First-principles data

According to DFT (r2SCAN), CaPbMgTe3 (space group P3m1) has a volume per atom of 31.2 Å^3/atom. At the r2SCAN+U level, K2VO(P2O7) (space group P4bm) shows a density of 2.85 g cm⁻³ and an energy relative to the most stable decomposition products of 2 meV atom⁻¹. At the r2SCAN+rVV10 level, Zn2InAl3Se8 (space group P1) shows a density of 4.62 g cm⁻³, an energy relative to the most stable decomposition products of 9 meV atom⁻¹ and a cohesive energy of 3.68 eV per atom. At the r2SCAN, initial state alone level, MgGeTeO6 (space group P-31c) (element: O) shows a mean initial-state O 1s core-level binding energy of 526.68 eV and a maximum O 1s BE difference between sites (initial-state estimate) of 0.00 eV. According to r2SCAN+rVV10, AlN (aluminum nitride) (space group P4/nmm) has an E_form of -1.07 eV per atom. In the lab, AlN (P63mc) shows a formation enthalpy of -318 kJ/mol (298.15 K). At the DFT (r2SCAN) level, MnNi2Pt3 (010) (space group Cmmm) shows a work function of 5.02 eV. According to DFT (r2SCAN), PbCd2HfO6 (space group P2_1/c) has a shear modulus μ of 69 GPa and a modulus of elasticity of 181 GPa. At the r2SCAN+rVV10 level, Pt2Te3S (space group P-3m1) shows an E_form of -0.36 eV per atom.